Calculated properties

r2SCAN+rVV10 gives WV3SeTe7 (Pm) (biaxial ε_∥ = +0.5%, (001) plane) an average DOS within approximately ±0.4 eV of the Fermi level of 0.621 states/eV per atom, a ΔE vs. the undeformed cell of 0.497 meV atom⁻¹ and an average in-plane stress (tensile positive) of 0.653 GPa.
AM05 predicts that RuIr3O8 (R-3) (biaxial ε_∥ = -2.4%, (0001) plane) (remark: doubtful) has an average DOS within approximately ±0.4 eV of the Fermi level of 0.561 states/eV per atom.
DFT-PBE predicts that CoNi3B2 (C2) (biaxial ε_∥ = -3.6%, (100) plane) has an average DOS within approximately ±0.4 eV of the Fermi level of 0.793 states/eV per atom, a highest spin magnetic moment among all atomic sites of 0.008 μB, a ΔE vs. the undeformed cell of 29.89 meV atom⁻¹ and an average in-plane stress (tensile positive) of -15.65 GPa.
DFT-PBE predicts that FeGa2Te4 (P-42m) has an average DOS within approximately ±0.4 eV of the Fermi level of 0.390 states/eV per atom and a highest spin magnetic moment among all atomic sites of 3.053 μB.
DFT-PBEsol predicts that Ta4Nb3C7 (R-3m) (biaxial ε_∥ = +3%, (0001) plane) has an average DOS within approximately ±0.4 eV of the Fermi level of 0.340 states/eV per atom, a ΔE vs. the undeformed cell of 35.74 meV atom⁻¹ and an average in-plane stress (tensile positive) of 17.04 GPa.
DFT-PBE gives La4B2N5 (C2/m) an average DOS within approximately ±0.4 eV of the Fermi level of 0.141 states/eV per atom.
DFT (LDA) gives Ti2Ni2GeSi (Pmn2_1) (remark: doubtful: the average over energy may be far from the value at the Fermi level itself, and can even change the other way) an average DOS within approximately ±0.4 eV of the Fermi level of 0.520 states/eV per atom.
DFT (LDA) predicts that ordered Ta0.25Nb0.75Se2 (P2/m) has an average DOS within approximately ±0.4 eV of the Fermi level of 0.655 states/eV per atom.
DFT-PBE gives LiCuZr4Sb6 (I-42m) (uniaxially strained by -3% along [110]) an average DOS within approximately ±0.4 eV of the Fermi level of 0.560 states/eV per atom.
revPBE gives Sn (Pmmn) an average DOS within approximately ±0.4 eV of the Fermi level of 0.548 states/eV per atom.
PBE+D3(BJ) predicts that TaWMo2S8 (Pmm2) has an average DOS within approximately ±0.4 eV of the Fermi level of 0.229 states/eV per atom.
DFT-r2SCAN gives VO2 (I4/mmm) (biaxial ε_∥ = -1%, (100) plane) an average DOS within approximately ±0.4 eV of the Fermi level of 0.314 states/eV per atom, a spin polarization near E_F of 97.49 %, a highest spin magnetic moment among all atomic sites of 1.047 μB, a ΔE vs. the undeformed cell of 0.464 meV atom⁻¹ and an average in-plane stress (tensile positive) of -0.298 GPa.